Formula	Symmetry	Theory	Remark	Electronic thermal conductivity LσT at 300 K (Wiedemann–Franz) [W m⁻¹ K⁻¹]	K/G	P-wave velocity VP [km/s]	vt [km/s]	Average acoustic velocity [km/s]	θ_Debye [K]	Lower limit of lattice thermal conductivity [W m⁻¹ K⁻¹]
monoclinic ruthenium monosilicide (RuSi)	P2₁/c	r²SCAN	metallic, and in good metals electrons carry most of the heat	15	2.34	6.33	3.30	3.69	469	1.3